Calculations on (100) cleavage through a layer of substitutional Ti on Cu sites in Cu (copper) in Fm-3m (3.92 Ti per nm² or 1 per 4 primitive cells of the plane, neutral cell, cut between atomic planes 1.79 Å apart) with RPBE on rescaled r2SCAN geometries (remark: not checked against measurements) yield a relaxed work of separation (both faces together) of 2.71 J/m². Calculations on mode I cleavage on (11-20) in SiO₂ (silica) in P3₁21 (α-quartz structure, a corrugated cut whose sides interlock by 1.41 Å, with O outermost on both sides) with r2SCAN+rVV10 on r2SCAN geometries (remark: not checked against measurements; may depend on the slab's thickness; the slab may have begun to change phase, so it may depend on the thickness; the clean faces are a reconstruction, which may need heat to form) yield a relaxed work of separation (both faces together, in the 1×1 cell) of 3.19 J/m². With HSE06 on r2SCAN geometries, we obtain for mode I cleavage on (110) in GaN (gallium nitride) in F-43m (cut between atomic planes 1.59 Å apart, with Ga and N outermost on both sides) (remark: not checked against measurements) a relaxed work of separation (both faces together, in the 1×1 cell) of 3.86 J/m². With RPBE on rescaled r2SCAN geometries, we obtain for cleavage through a sheet of Zn on Ru sites in the (0001) plane of Ru in P63/mmc (3.95 Zn per nm² or 1 per 4 primitive cells of the plane, neutral cell, cut between atomic planes 2.13 Å apart) (remark: not checked against measurements; may be of another magnetic state) a relaxed work of separation (both faces together) of 4.09 J/m².